{"formula": "TiSn3S4Se4", "sg": "C2/m", "case": "-1.2% uniaxial strain along [001]", "xc": "PET-OMat-S (machine-learned potential)", "volume [Å³/atom]": 25}
{"formula": "Sc6CdB2Sb", "sg": "P4/mmm, tetragonal", "xc": "PBEsol", "volume [Å³/atom]": 20}
{"formula": "HfW2MoN4", "sg": "P-3m1, trigonal", "case": "biaxial ε_∥ = +1.2%, (11-20) plane", "xc": "r2SCAN", "volume [Å³/atom]": 11}
{"formula": "RbMnSO4", "sg": "P21/c, monoclinic", "xc": "PBE+U", "volume [Å³/atom]": 18}